crystal	space group	system	theory	WF [eV]	experimental value
Ag2Au2In	C2/c, #15	(010) surface	DFT (r2SCAN)	4.5	-
Nd5Co2O12	C2/m, #12	(11-1) surface	DFT (r2SCAN)	4.5	-
Zr5Rh2In4	Pbam	(130) surface	DFT (r2SCAN)	4.0	-
Sc5GeTe4	I4/m	(310) surface	DFT (PBEsol)	3.6	-
HfNb5C4	C2/m, #12	(100) surface	DFT (r2SCAN)	4.2	-
BaPt	P63/mmc, #194	(21-30) surface	DFT (r2SCAN)	2.2	-
Hf2CuN	Cmcm, #63	(150) surface	DFT (PBEsol)	3.5	-
NbPt2	Immm, #71	(001) surface	DFT (r2SCAN)	5.2	-
Pr2MgIr2	Immm, #71	(101) surface	DFT (r2SCAN)	2.9	-
Sr4CoO6	R-3c, #167	(11-20) surface, no spin	r2SCAN+rVV10	3.2	-
ZrTiTe4	P2/m	(001) surface	r2SCAN+D4	5.0	-
La2IrCu3	R-3m, #166	(02-21) surface	DFT (r2SCAN)	2.8	-
Y2ThCo	Pnma, #62	(031) surface	DFT (r2SCAN)	3.3	-
Ni5Si2	Cccm, #66	(130) surface, no spin	DFT (r2SCAN)	5.0	-
CaGa2P2	P63/mmc, #194	(10-10) surface	r2SCAN+rVV10	3.6	-
β-Zr	Im-3m	(100) surface	DFT (r2SCAN)	3.2	Zr (β (bcc), Im-3m): work function 4 eV (polycrystal)